At the rev-vdW-DF2//r²SCAN+rVV10 level, the reaction O-H* + MoO2Cl2 → O-MoOCl2(OH)* at a full inhibitor layer of butylphosphonic acid (bound by BuPO3H2 + OH* → PC4H10O3* + H2O; 4.7 per nm²), less one molecule per cell, on amorphous Ta2O5 with 4.7×10¹⁴ OH/cm² (surface cell area 1.27 nm²) (remark: not checked against measurements; a surface atom is drawn up, over an unknown barrier; an unconfirmed saddle; one patch of a glass that a learned potential made; the reference layer relaxed to a lower form; the slab has a lower form) shows an E_TS − E(separated reactants) of 1.06 eV, an energy barrier with respect to the adsorbed state of 2.06 eV and a ΔE_TS = E_TS(with inhibitor) − E_TS(without inhibitor), best site on each surface of 2.49 eV.

At the r²SCAN+rVV10//rev-vdW-DF2 level, the bond scission of adsorbed CH3C(CH3)OH that gives CH3C(CH3)O* and H* on iridium (111) (remark: the same calculation in rev-vdW-DF2 missed its lab check) shows a forward activation barrier from the adsorbed reactant of 0.76 eV.

At the r²SCAN on r²SCAN+rVV10 geometries level, an Al atom (in C2H6Al; bonded to 2 C, and to 2 O of the surface) of reacted AlMe3 (split into C2H6Al (on O and Zn) and CH3 (on In)) on bare amorphous InGaZnO4 substrate (adsorbed at an areal density of 0.86/nm²) (remark: one small patch, and a learned potential made the glass; other products may be lower) shows a ground-state Bader charge of Al of 2.38 e, a q_Bader(Al) with the core hole (hole charge included) of 2.58 e and an extra electrons in the adsorbate's Bader volumes with the core hole relative to the ground state (overestimate of charge transfer) of 0.29.

At the rev-vdW-DF2 level, the surface reaction SiH2Cl2_ads → SiHCl2_ads + H_ads on C54-type TiSi2(131) terminated by both Si and Ti atoms (axis convention a < b < c) (remark: not checked against measurements) shows a reaction energy with each species adsorbed separately of -0.55 eV.

According to PBEsol, the band of the O-H stretch of weakly hydrogen-bonded OH bonded to Si (one mode per cell) at the reacting site before the step O-H* + Si(nPr)Cl3 → O-Si(nPr)Cl2* + HCl on α-cristobalite SiO2(101) with 4.9 single silanols per nm² (1.6 nm² cell) (remark: such values missed their lab check in r2SCAN+rVV10) has a harmonic normal-mode frequency of 3493 cm-1.

According to transition-state theory on HSE06-D3(BJ)//r²SCAN+rVV10, the reaction Si3H8(g) → Si2H5* + SiH3* (dissociative adsorption) at neighbouring atoms of two dimers in one row (bare Si and bare Si) on 2×1-reconstructed Si(001), otherwise H-terminated (2.36 nm² supercell) (remark: r2SCAN+rVV10 missed its lab check on barriers) has a log10 of the number of barrier crossings per second per free site from the gas at 1 Torr, 400 °C of 3.7, a log10 of the number of barrier crossings per second per free site from the gas at 1 Torr, 600 °C of 3.1, a log10 of the number of barrier crossings per second per free site from the gas at 1 Torr, 800 °C of 2.7, a log10 of the number of barrier crossings per second per free site from the gas at 1 Torr, 1000 °C of 2.5, a log10 k (s⁻¹) for barrier crossing from the adsorbed state, 400 °C of 9.8 and a log10 k (s⁻¹) for barrier crossing from the adsorbed state, 600 °C of 10.3.

At the PBEsol level, Ti-substituted Pca2₁ HfO2, 3.12% of cation sites (σ = 0, Hf31TiO64 SQS (one configuration), monodomain, direction 1 = longest axis, direction 3 = +P defined from the fluorite structure) (remark: not checked against measurements) shows an elastic modulus C11 of 380 GPa, an elastic modulus C22 of 396 GPa, an elastic modulus C33 of 387 GPa, an elastic modulus C23 of 128 GPa, an elastic modulus C13 of 112 GPa and an elastic modulus C12 of 146 GPa.

According to transition-state theory on rev-vdW-DF2//r²SCAN+rVV10, bis(ethylcyclopentadienyl)ruthenium adsorbed on a full inhibitor layer of trimethoxy(propyl)silane (bound by Si(nPr)(OMe)3 → SiC5H13O2* + CH2O* + ½ H2; 2.0 per nm²), less one molecule per cell, on bare Mo(110) (1.54 nm² cell) (remark: not checked against measurements; with estimated vibrations) has an Arrhenius activation energy of molecular desorption at 250 °C of 1.78 eV, a log10(k_des/s⁻¹) for molecular desorption at 150 °C of -2.8, a log10(k_des/s⁻¹) for molecular desorption at 250 °C of 1.3 and a log10(k_des/s⁻¹) for molecular desorption at 350 °C of 4.0.

At the RPBE//r²SCAN+rVV10 level, the removal of one surface atom as NO(g) on initially bare TiN(100), after replacing 5.6 N per nm² by 2 O each (0.71 nm² supercell) (remark: not checked against measurements; a rebuilt layer, which a real surface needn't reach; an upper bound) shows a removal energy at the easiest site found, with any ligands taken from the surface of 6.71 eV.

At the rev-vdW-DF2//r²SCAN+rVV10 level, the reaction O-H* + MoOCl4 → O-MoOCl3* + HCl on amorphous TiO2 with 4.1×10¹⁴ OH/cm² (surface cell area 1.46 nm²) (remark: r2SCAN+rVV10 missed its lab check on barriers; a lower path may exist; one patch of a glass that a learned potential made) shows an energy barrier with respect to the adsorbed state of 0.53 eV and an E_TS − E(separated reactants) of -0.45 eV.

According to PBEsol on r²SCAN geometries, an extra Ru atom in amorphous InGaZnO4 (charge +4, mean over cells) (remark: not checked against measurements; a learned potential made the glass; an electronic state is unsure; a lower path may be missing) has a migration barrier over 10 Å from the lowest-energy site of 4.27 eV.

According to scalar-relativistic PBE0, an isolated pair of neutral Sc and Te atoms (lowest electronic state found, spin-unrestricted) (remark: unlike r2SCAN's) has a 2M_S at R = 1.5 Å of 1.

At the rev-vdW-DF2 level, an adlayer of atomic C on Si/Ti-terminated Ti5Si3(0001) (1.44 nm² cell) (remark: not checked against measurements) shows an average formation energy per adsorbate with respect to CH4 and H2 gases, 2.1 adsorbates/nm² of -1.43 eV.

At the r2SCAN level, the coincidence interface of Ir(111) with N-terminated TiN(111) (16:13 surface unit cells, twist angle 13.9°, in-plane strain in TiN of 0.8% and 0.8%) (remark: an idealized interface) shows a lowest formation energy of an interfacial Ir vacancy (against bulk Ir) of 0.70 eV and a lowest formation energy of an interfacial Ir interstitial (against bulk Ir) of 0.1 eV.

According to ωB97M(2)//PBE0-D3(BJ), the gas-phase reaction Ru(acac)2(CO)2 + NH3 → Ru(NH2)(acac)(CO)2 + Hacac (acac: acetylacetonato) (remark: not checked against measurements; the saddle lies below the separated products; a lower saddle may have been missed; the barrier from the reactants' complex may be much higher) has a Δ‡H (one step, 298 K, from separated reactants) of 97.6 kJ/mol.

At the r2SCAN level, a substitutional lithium dopant (Li_C) in cubic diamond (carbon) (most stable geometry for each charge state) shows a relaxation volume (charge state -1, electron reservoir at the VBM) of 5.6 Å3, a relaxation volume for q = -1, E_F at the CBM of 4.8 Å3, a biaxial strain coefficient of the defect formation energy ((001) plane, tensile positive), lowest value over all orientations, charge state -1, Fermi energy at the valence-band edge of -318 meV/%, a maximum dE_f/dε over defect orientations for biaxial tensile strain in the (001) plane, q = -1, E_F at the VBM of -261 meV/%, a strain sensitivity of the defect formation energy under [110] uniaxial tensile stress, signed minimum over orientations (q = -1, Fermi level at VBM) of -220 meV/% and a strain coefficient of the formation energy (tension positive) for uniaxial loading along [110] with free lateral relaxation, most positive over orientations, charge -1, Fermi level at E_V of -93 meV/%.

At the r²SCAN+rVV10 level, Gd,F-codoped polar orthorhombic HfO2 (Pca2₁) with Gd on 6.25% of cation sites and F on 3.12% of anion sites (fully relaxed, single Hf30Gd2O62F2 SQS) shows an ECN(Gd) of 6.8, a mean bond distance of Gd to its bonded neighbours of 2.282 Å, an ECN(Hf) of 6.7, a mean bond distance of Hf to its bonded neighbours of 2.132 Å, an ECN(O) of 3.4 and a mean bond distance of O to its bonded neighbours of 2.135 Å.

At the harmonic transition-state theory on rev-vdW-DF2 level, I loss from SiI2OCH(CH2N(CH3)2)(CH3)* to give SiIOCH(CH2N(CH3)2)(CH3)* + I* on the Ni-terminated (100) facet of δ-Ni2Si (axis order b < a < c) (remark: this method missed its lab check on barriers) shows a log10(k_f/s⁻¹) at 200 °C of 10.9, a log10(k_f/s⁻¹) at 300 °C of 11.1, a log10(k_f/s⁻¹) at 400 °C of 11.3 and a lg(k_rev/s⁻¹) at 300 °C, site-normalised, unit coverages of 6.9.

According to r²SCAN-D4//ωB97X-D3(BJ), the Br-loss channel forming GaCl2⁻ in DEA to gaseous GaCl2Br (remark: not checked against measurements) has a 0 K thermochemical threshold energy of 0.59 eV.

At the RPBE//r²SCAN+rVV10 level, the removal of one surface atom as GaCl3(g) on hydroxylated β-Ga2O3(010), with 5.8 terminal OH and 5.8 bridging OH per nm², after adsorbing 2.9 HCl per nm² (1.37 nm² cell) (remark: not checked against measurements; an upper bound) shows a removal energy at the easiest site found, with any ligands taken from the surface of 1.04 eV.

According to r2SCAN, arsenic in an interstitial position (As_i) in ordered Hf0.5Zr0.5O2 in P2_1, no. 4 (alloy with ordered site occupancies) has an As–O nearest-neighbour bond length for charge +5 of 1.81 Å, an As–O nearest-neighbour bond length for charge +3 of 1.74 Å, an As–O nearest-neighbour bond length for charge +1 of 1.85 Å and an As–O nearest-neighbour bond length for charge -1 of 1.87 Å.

According to rev-vdW-DF2//r²SCAN+rVV10, the etch step (*C)3SiH + HCl(g) → (*C)2SiHCl + *CH (HCl breaking the Si-C back bond) on 4H-SiC(0001):H (1 H per top Si) (cell area 0.98 nm²) (remark: r2SCAN+rVV10 missed its lab check on barriers; on the hexagonally stacked one of this polytype's two terraces) has a reaction barrier measured from the adsorbed initial state of 2.57 eV, a relative TS energy (separated reactants = 0) of 2.45 eV, an E_a,rev of 1.31 eV and an overall energy barrier (largest rise from any state to a later one) of 2.57 eV.

At the r²SCAN-D4//ωB97X-D3(BJ) level, the electron-attachment-induced cleavage of vapor-phase GaBr2I into neutral GaBr2 and the atomic iodine anion (remark: not checked against measurements) shows a 0 K thermochemical threshold energy of -0.20 eV.

According to r²SCAN-D4/SMD//B3LYP-D4 with 12 explicit outer waters, the aqueous equilibrium [Zr(C2H4NO2)(OH)3(H2O)] ⇌ [Zr(C2H4NO2)(OH)4]⁻ + H⁺ (ligand, in any protonation state: glycinate) (remark: the same calculation in ωB97M-V/SMD missed its lab check; the method's mean absolute error on like measurements is 2.6 log units) has a pK_a at 25 °C of 6.1.